compound; symmetry; case; method; remark; result
the reaction SiClN(C(CH3)(NCH3))(CH3)* → Me-amd* + SiCl* on Sc/Si-terminated ScSi(010) (axes c < a < b); -; Me-amd: N,N'-dimethylacetamidinate; harmonic transition-state theory on RPBE//rev-vdW-DF2; "a bond is so stretched that an adsorbate may be little more than its pieces; the barrier may be far too high, as the path may not begin at the reactant's lowest pose"; log10 of the reverse rate constant in s⁻¹ at 300 °C, per site at unit coverages -2.8
monoclinic hafnium oxide; -; defect pair of a La atom occupying a Hf lattice site and a S atom occupying an O lattice site, charge -1, on the O site with 3 Hf at 2.04 to 2.14 Å, atom: Hf with 6 O at 2.06 to 2.23 Å and 1 S at 2.42 Å, 2.4 Å from the defect; PBEsol ΔSCF on r2SCAN geometries; "such values missed their lab check, which had only other elements; the frozen core may make Hf's shifts 10 to 20% too large"; EB(Hf 4f) − EB(Hf 4f, perfect crystal) -0.47 eV
α-cristobalite SiO2(101) with 4.9 single silanols per nm²; -; "reaction O-InMe2* + glycol → O-InMe(OCH2CH2OH)* + CH4 (co-reactant's ligand exchange; following O-H* + InMe3 → O-InMe2* + CH4; the grafted In is bonded to one O and one OH of the surface), 1.63 nm² cell"; RPBE//r2SCAN+rVV10; r2SCAN+rVV10 missed its lab check on barriers; "ΔE‡ relative to the adsorbed reactants 1.36 eV; barrier height measured from the separated reactants 0.82 eV; ΔE‡_rev (adsorbed products → TS) 1.37 eV"
(111)-oriented TiN with one NH on every N site of the next growth layer; -; "Cl atom (bonded to Ti of the surface; accepting an H bond from N; one of 2 alike) of reacted Cl2 (split into 2 × Cl (on Ti)), θ = 1.08 nm⁻²"; PBEsol ΔSCF on r2SCAN+rVV10 geometries; "its lab check passed, but had no case like this; an idealized termination; other products may be lower"; Cl 2p3/2 core-level binding energy relative to EF (calibrated against one experimental peak) 198.05 eV
gas-phase proton-transfer reaction Sn(CH3)4 + CH3OH → Sn(CH3O)(CH3)3 + CH4; -; -; PW6B95-D3(BJ)//ωB97X-D3(BJ); -; ΔH_rxn at 298 K -56.3 kJ mol⁻¹
Si–H bond oxidation in SiH(OH)2-H by aqueous peracetic acid (PAA); -; multistep oxidation in 1 M etchant with 3 extra explicit solvent waters; r2SCAN-D4/SMD//B3LYP-D4; this method missed its lab check; "Gibbs free energy of association of the separated reactants into the reactant complex at 25 °C 11.1 kJ mol⁻¹; free energy of TS1 with respect to the isolated reactants at 25 °C (Si–O formation with 3 H transfers) 54.9 kJ mol⁻¹; G(first intermediate, adduct) − G(separated reactants) at 25 °C 31.8 kJ mol⁻¹; Gibbs free energy change from the separated reactants to the second intermediate, an adduct, at 25 °C 49.5 kJ mol⁻¹; Gibbs energy of the third transition state relative to the separated reactants (H-O forms, Si-H breaks and O-O breaks, 25 °C) 46.6 kJ/mol; relative free energy of the product complex (PC) at 25 °C, with the sum of the isolated reactants set to zero -437.7 kJ mol⁻¹"
germanium interstitial in amorphous MoN; -; largest interstitial voids as initial sites, relaxed, arithmetic mean over sites; RPBE on r2SCAN geometries; "the same calculation in r2SCAN missed its lab check; a learned potential made the glass; an estimate, as the glass settled further at some sites; single hops understate the barrier to diffusion"; solution energy at the saddle point of the lowest-barrier hop, relative to bulk Ge 2.69 eV
H at an interstitial site in amorphous In-Ga-Mg oxide (In:Ga:Mg = 1:1:1 at. ratio); -; EF = E_CBM, μ = ½E(H2); HSE06 (relaxed in HSE06); "a learned potential made the glass; the activation energy is too high, to judge by measurements on In-Ga-Zn oxides"; std. dev. over samples of the combined lowest formation energy and long-range migration barrier, charge +1 0.10 eV
O-precovered Ru(0001) (0.25 ML, hcp sites, 2×2); -; F atom (bonded to C) of intact adsorbed CF2, θ = 0.99 nm⁻²; r2SCAN ΔSCF on r2SCAN+rVV10 geometries; "its lab check passed, but had no case like this; at best metastable, as a reacted form is lower"; F 1s core-level binding energy relative to EF (calibrated against one experimental peak) 685.85 eV
Mn-segregated Ru(0001)/wz-AlN(000-1) coincidence interface, N-terminated; -; solute coverage 1 atom per 0.76 nm², 4:3 coincidence cell, 30° rotation, AlN strained 0.5% and 0.5%; GGA-PBEsol; "the same calculation in r2SCAN missed its lab check; an idealized interface, with no sites tried inside the AlN; includes a transfer of charge that parted faces wouldn't have"; Rice-Wang strengthening energy per solute atom (positive = strengthening, negative = embrittling), solute remaining on the AlN surface -1.81 eV
Al substituting for Mo at the coincidence interface of tetragonal MoSi2(110) with N-terminated WC-type TaN(0001); -; one solute atom per 0.71 nm², matched at 4:9 surface cells, rotated by 0.1°, TaN strained by 2.8% and 2.5%; RPBE; "the same calculation in r2SCAN missed its lab check; an idealized interface, with no sites tried inside the TaN; a lower, rearranged form isn't counted; the fracture surfaces are metastable"; Rice-Wang strengthening energy per solute atom (positive = strengthening, negative = embrittling), solute remaining on the TaN surface -1.41 eV
interstitial H in amorphous Ga-Zn oxide (Ga:Zn = 1:1); -; 162-atom sample no. 4; DD-PBE0 + transition-state theory with r2SCAN prefactors; "a learned potential made the glass; the activation energy is too high, to judge by measurements"; activation energy Ea for diffusion of the defect with charge +1 between 100 and 400 °C 1.15 eV
dissociation of adsorbed AlI3 into AlI2* and I* on Al-terminated Al3Ta(110) bearing 8.6 CH3O per nm²; -; 1.4 nm² surface supercell; rev-vdW-DF2; "this method missed its lab check on clean surfaces' barriers; the layer has a lower arrangement that the search missed; the surface itself rearranges; only an estimate, as no saddle converged"; transition-state energy referenced to the vapor-phase reactant 0.26 eV
a-InZnO (In:Zn = 1:1); -; "Zn atom (with a share of the trapped electrons; neighbours O at 1.92 and 2.06 Å; nearest metal Zn at 2.54 Å; 2.66 Å from the defect) at an O vacancy holding one H (charge -1; as H on metal; the missing O was bonded to 1 In and 3 Zn; nearest metals Zn at 2.2 Å, Zn at 2.2 Å, Zn at 2.2 Å, In at 2.3 Å and Zn at 2.7 Å)"; HSE06 on r2SCAN geometries; "such values missed their lab check; a learned potential made the glass; it may ionize in a larger cell; metals trap two of the electrons, and in HSE06 such forms are almost never as stable as charge +1"; "nuclear quadrupole coupling constant C_Q of ⁶⁷Zn 43.2 MHz; ηQ 0.47"
the sublimation 1/2 Au2(C10H17N2)2(s) → AuC10H17N2(g) (C10H17N2 has SMILES CC1(C)CC2CC(C)(C)[N-]C2=N1); -; molecular crystal, space group Pbca, 4 formula units per primitive cell; rev-vdW-DF2; this method missed its lab check on differences between like compounds; change in zero-point vibrational energy (ZPVE) upon sublimation -6.1 kJ mol⁻¹
alpha-Al2O3; R-3c; C on Al's site next to Ga on Al's site, charge +2, spin 1/2, about C1 symmetry, nucleus: C with 3 O at 1.28 to 1.30 Å, part of the defect, 2.87 Å from the atom with the most spin; PBEsol on HSE06 geometries; -; "¹³C Fermi contact term a -0.27 MHz; axial component b of the carbon-13 hyperfine tensor (A∥ = a + 2b) 0.55 MHz; spin density integrated over the atom's Voronoi cell 0.000 electrons"
oxygen vacancy in amorphous indium–niobium oxide (In:Nb atomic ratio 5:1); -; averaged over 3 sites whose O site has 2 In and 1 Nb neighbours, Fermi energy at the CBM, μ taken from ½O2; HSE; "a learned potential made the glass; not checked against measurements; single trapped electrons weren't searched, and may be lower in hybrids"; E_form, charge state +2 2.88 eV
(100) surface of LiF; -; ligand transfer F* + B(NMe2)3 → NMe2* + BF(NMe2)2, which hands NMe2 to a top Li atom (originally bonded to 5 F), surface unit cell of 1.18 nm²; ωB97M-V//r2SCAN+rVV10; not checked against measurements; "adsorption energy before reaction (negative if bound) -0.54 eV; reaction energy with the surface in its lowest-energy configuration found, separated reactants to separated products 2.26 eV"
an As vacancy with added 2 F near the interface of Al2O3 on As-terminated In0.5Ga0.5As(001); -; 1.1 Å into the In0.5Ga0.5As from interface 1, the upper As-terminated (001) face of In0.5Ga0.5As against Al2O3; HSE; "one site in one model; not checked against measurements"; "binding energy of 2 F relative to free atoms (positive = bound), in charge state +1 before and after 10.89 eV; binding energy of 2 F relative to free atoms (positive = bound), in charge state 0 before and after 10.81 eV; binding energy of 2 F relative to free atoms (positive = bound), in charge state -1 before and after 11.23 eV; binding energy relative to 2 atomic F (positive if bound), EF = 0 at the In0.5Ga0.5As VBM 10.55 eV; dissociation energy into 2 free F atoms, Fermi level at midgap of In0.5Ga0.5As 10.89 eV; Eb relative to 2 isolated F atoms (Eb > 0 if bound), EF at the conduction band minimum of In0.5Ga0.5As 10.89 eV"
gaseous S(NEt2)2; -; name: bis(diethylamido)sulfur; ωB97M-V//ωB97X-D3(BJ); not checked against measurements; "IE_v 8.08 eV; adiabatic IP 6.96 eV"
a-GaZnO (Ga:Zn = 1:2); -; "O atom (of a hydroxyl; neighbours Ga at 1.87 Å (which has 4 O), Zn at 2.08 Å (4 O), Zn at 2.20 Å (4 O); H at 0.974 Å; 0.97 Å from the defect) at interstitial H (charge +1; as a hydroxyl; nearest metals Zn at 2.5 Å, Ga at 2.5 Å, Zn at 2.6 Å, Zn at 2.9 Å and Zn at 3.1 Å)"; HSE06 on r2SCAN geometries; "such values missed their lab check; a learned potential made the glass"; "oxygen-17 quadrupolar coupling C_Q -6.49 MHz; ηQ 0.34"
gaseous Ni(dmap)2; -; name: bis(1-dimethylamino-2-propoxo)nickel; G0W0@ωB97X-D3(BJ)//ωB97X-D3(BJ); not checked against measurements; "BE of occupied level 7 (levels counted from the highest, degeneracies grouped) 9.7 eV; BE of occupied level 8 (levels counted from the highest, degeneracies grouped) 9.8 eV; BE of occupied level 9 (levels counted from the highest, degeneracies grouped) 9.8 eV; BE of occupied level 10 (levels counted from the highest, degeneracies grouped) 11.2 eV; BE of occupied level 11 (levels counted from the highest, degeneracies grouped) 12.0 eV; BE of occupied level 12 (levels counted from the highest, degeneracies grouped) 12.2 eV"
clean MgO(100) surface; -; C atom (bonded to 2 C and F, and to Mg of the surface) of intact adsorbed hexafluorobutadiene, θ = 0.71 nm⁻²; PBEsol ΔSCF on r2SCAN+rVV10 geometries; "not checked against measurements; at best metastable, as a reacted form is lower"; carbon 1s core-level binding-energy shift relative to carbon bonded to 2 carbon and F in gaseous C4F6 -3.84 eV
isolated Ag(ads) at step B (triangular microfacet) of Hf(0001); -; -; transition-state theory on PBEsol; "the same calculation in r2SCAN+rVV10 missed its lab check on barriers; only a scale, as the barrier is under 3 kT"; "terrace hopping rate per path at 250 °C 1.4e+11 s⁻¹; terrace hopping rate per path at 400 °C 2.3e+11 s⁻¹"
amorphous In-Ga-Zn oxide (In:Ga:Zn = 2:1:3); -; "In atom (neighbours O at 2.13, 2.16, 2.18, 2.23 and 2.26 Å; H at 1.96 Å; nearest metal Zn at 3.08 Å; 1.96 Å from the defect) at an O vacancy holding two H (charge 0; as two H on metals; the missing O was bonded to 3 In and 1 Zn; nearest metals In at 2.0 Å, In at 2.1 Å, Zn at 2.5 Å, In at 2.6 Å and Zn at 3.2 Å)"; LAK ΔSCF on r2SCAN geometries; "not checked against measurements; a learned potential made the glass"; In 3d binding energy relative to the average for indium in the defect-free film 0.04 eV
N vacancy near the interface of Si3N4 deposited on the polar faces of GaN; -; at a depth of 1.4 Å in GaN, measured from interface 1 between its Ga face (0001) and Si3N4; HSE; "one site in one model; one charge is only metastable; the defect moves or rebonds away from this site; this method missed its lab check"; (-1/-3) charge transition level above the VBM of GaN 3.93 eV
(111) surface of CaF2; -; reaction Ca(Me2amd)* + F* + H(Me2amd)(g) → Ca(Me2amd)2* + HF(g) (Me2amd = N,N'-dimethylacetamidinate) at a top Ca atom (originally bonded to 7 F), surface unit cell of 1.52 nm²; ωB97M-V//r2SCAN+rVV10; "not checked against measurements; a state may be metastable"; reaction energy of ligand uptake 1.16 eV
indium phosphide; F-43m, cubic; In on P's site at the In core of the 30° Shockley partial, Burgers vector 1/6⟨112⟩, line along ⟨110⟩, glide plane (111), core structure: glide set, with its core atoms paired along the line, one defect per 16.7 Å of line; r²SCAN; -; "nearest-neighbor distance of In in bulk, q = 0 2.74 Å; Löwdin charge of In in the bulk, charge state 0 -0.16 e; Hirshfeld μ(In), bulk site, charge state 0 0.51 Bohr magnetons; relaxation volume in the bulk, charge state 0 18.3 Å^3"
IGZO; -; O knock-on, layered, Ga/Zn-ordered structure, axes b < a < c, bonded to 3 In and 1 Zn, 182-atom cell at 0 K, kicked along [-0.12 -1 0.98], 48° from pointing at a bonded neighbour, on a line that passes 0.6 Å from the Ga atom 4.5 Å ahead; r2SCAN molecular dynamics; not checked against measurements; "E_stored (relaxed defects, E_PKA = 15.7 eV) 6.02 eV; E_stored (relaxed defects, E_PKA = 17.2 eV) 5.99 eV"
OH-terminated 4H-SiC(0001), one OH per outermost Si atom; -; ordered monolayer of the silanetriol C2H8O3Si (O-H* + R-Si(OH)3 → O-Si(OH)2R* + H2O, R = ethyl), coverage 4.07 molecules nm⁻², 1 per surface cell; rev-vdW-DF2; "this kind of calculation missed its lab check; on the hexagonally stacked one of this polytype's two terraces; the silanes aren't cross-linked"; molecular layer thickness, taken as the vertical distance from the uncoated surface's top atom to the layer's top atom, H not counted 4.2 Å
reaction Ir(acac)(CO)2(g) + B2H6(g) → Ir(s) + 3/2 C2H4(g) + 4 CO(g) + 1/2 H2(g) + 2 BH3(g); -; acac: acetylacetonate; ωB97M-V with measured sublimation enthalpies; this method missed its lab check; reaction enthalpy at 298 K 4.82 eV
Ga2O3 (amorphous); -; O atom (bonded to 3 Ga at 1.86 to 1.90 Å), melt-quench model no. 5, without defects; HSE06 on r2SCAN geometries; "such values missed their lab check; a learned potential made the glass"; oxygen-17 quadrupolar coupling C_Q 6.99 MHz